Ga diffusion along the Σ5(310)[001] STGB in fcc Rh; DFT-PBEsol (remark: the same calculation in r2SCAN missed its lab check); energy barrier for migration along [001] of the pair formed by Ga on a Rh site and a Rh vacancy 0.97 eV; energy barrier for migration along [1-30] of the pair formed by Ga on a Rh site and a Rh vacancy 1.08 eV; diffusion barrier of the Ga interstitial or interstitialcy along [1-30] 1.01 eV